First-principles data

We ran DSH on Y2AlInBr8 in #2 and found that its calculated Eg^dir is 3.267 eV.

When MgTe2 in Pnnm is calculated with HISS+SOC, the lowest optical phonon frequency at Γ (imaginary shown as negative) is 42.69 1/cm.

When AuCu3In2 in #38 is calculated with N12, the density of electronic states g(E) within roughly 0.2 eV on either side of the Fermi level is 0.223 states/eV per atom.

We ran rev-vdW-DF2 on LaTeCl in #186 and found that its c13 is 34.02 GPa, its c33 is 63.92 GPa, its c44 is 20.59 GPa and its Poisson's ratio from the Hill-averaged bulk and shear moduli is 0.327.

When ScTaN2O in #26 (same cell size and shape as YTaN2O) is calculated with GGA-PBEsol (remark: without LO-TO splitting), the ω_max(Γ) is 923 1/cm.

When Zn2Zr3O8 in #12 is calculated with r²SCAN, the formation energy from the elements is -2.90 eV per atom.

We ran PET-OMAD-S (machine-learned potential) on HgInPSe in #160 and found that its shear modulus (VRH average) is 22.45 GPa, its Hill-averaged Young's modulus is 59.47 GPa, its c11 is 89.50 GPa, its c12 is 37.16 GPa, its c13 is 37.44 GPa and its c33 is 106.2 GPa.

We ran r²SCAN on InAl3Sb4 in I-42m (-1% biaxial strain in the (100) plane) and found that its energy relative to the unstrained structure is 1.591 meV per atom and its average of the two in-plane principal stresses (tension taken as positive) is -0.839 GPa.

When Cu2ZnSiSe2Te2 in #42 (uniaxial strain ε = -2% along [001]) is calculated with PET-OMAD-S (machine-learned potential) (remark: without LO-TO splitting), the ω_max(Γ) is 364 1/cm.

We ran GGA-PBEsol on Ag5Sn in #155 and found that its cell volume per atom is 17.6 A^3/atom.

When Na2SnGeTe4 in #42 is calculated with GGA-PBEsol, the cell volume per atom is 36.3 A^3/atom.

When NaLi3B2F10 in #12 is calculated with r²SCAN, the density ρ is 2.493 g/cc, the average distance from each atom to its closest neighbor is 1.611 Å, the lattice constant a is 12.85 Å, the length of lattice vector b is 5.294 Å, the β angle of the conventional unit cell is 113.7 deg and the average distance between Li and its 6 nearest neighbours is 2.074 Å.